DFT results

Formula	Space group	Case	Theory	Result
scandium oxide Sc2O3	R-3c	uniaxial strain ε = -2% along [0001]	rigid-ion Morse (force field)	energy difference ΔE with respect to the unstrained lattice 3.155 meV atom⁻¹; σ (uniaxial, tension positive) -4.274 GPa
double perovskite Ba2YNbO6	-	ε_biax = +0.75% in the (001) plane	DFT-r2SCAN	energy difference ΔE with respect to the unstrained lattice 1.495 meV atom⁻¹; average in-plane stress (σxx + σyy)/2 (tensile > 0) 2.376 GPa